TiCoSi (titanium cobalt silicide) in P4/nmm, V_Ti[0] defect, 24-atom cell, from the pure elements | GGA-PBEsol | energy of formation: 3.87 eV
Zr₂ZnSi (zirconium zinc silicide) in Amm2, V_Si[0] defect, 28-atom cell, from the pure elements | r2SCAN+rVV10 | energy of formation: 3.88 eV
In₂NAs in P1, V_N[0] defect (site 2 of 3), 24-atom cell, from the pure elements | SOGGA11 (remark: doubtful: it includes the strain energy of another functional's geometry) | energy of formation: 0.47 eV
CuGaSn₂O₆ (copper gallium tin oxide) in R3, V_Ga[0] defect, 40-atom cell, from the pure elements | SevenNet-l3i5 (machine-learned potential) | energy of formation: 3.03 eV
SrPd₂GaSi (strontium palladium gallium silicide) in P4/nmm, V_Si[0] defect, 40-atom cell, from the pure elements | MACE-MPA-0 (machine-learned potential) | energy of formation: 1.43 eV
In₇As₂Sb₅ in C2/m, Sb_As[0] defect, 42-atom cell, from the pure elements | HSE (remark: doubtful: it includes the strain energy of another functional's geometry) | energy of formation: 0.16 eV
W₃MoGe₄Si₄ in P4mm, V_Ge[0] defect (next to 1 Ge, 4 Si and 5 W), 48-atom cell, from the pure elements | HSE (remark: doubtful: it includes the strain energy of another functional's geometry) | energy of formation: 2.28 eV
GaAl₅As₄Sb₂ in P2, Ga_As[0] defect (site 1 of 3), 24-atom cell, from the pure elements | SevenNet-0 (machine-learned potential) | energy of formation: 1.53 eV
B₅N₂PAs₂ in Cm, V_N[0] defect (site 1 of 2), 30-atom cell, from the pure elements | r2SCAN+rVV10 | energy of formation: 4.22 eV
RbKAuP (rubidium potassium gold phosphide) in Ama2, Hᵢ[0] defect, 32-atom cell, from the pure elements | SCAN (remark: doubtful: it includes the strain energy of another functional's geometry) | energy of formation: 1.00 eV
Cd₄Hg₃S₆Se in R3m, V_Hg[0] defect (next to 1 S and 3 Se), 42-atom cell, from the pure elements | GGA-PBEsol | energy of formation: 2.06 eV
Ga₅AlP₂As₄ in Pmm2, V_P[0] defect (site 1 of 2), 24-atom cell, from the pure elements | r²SCAN | energy of formation: 3.34 eV